amorphous InGaZnO4 generated with a cooling rate of 3 K/ps, Ga atom (bonded to 4 O; 2.96 Å from the defect) at an O vacancy (charge +2; the missing O was bonded to 2 In and 2 Ga; nearest metals Ga at 2.0 Å, Ga at 2.3 Å, In at 2.5 Å, In at 2.5 Å and Ga at 3.0 Å) by r2SCAN (remark: not checked against measurements; a learned potential made the glass; without the cell's charged background, about 0.2 eV higher per unit of positive charge; with the core hole its sign may differ) -> initial-state Ga 1s binding-energy shift (relative to its element's mean in the defect-free film) 0.19 eV, initial-state Ga 1s binding-energy shift (relative to the same atom without the defect) 0.03 eV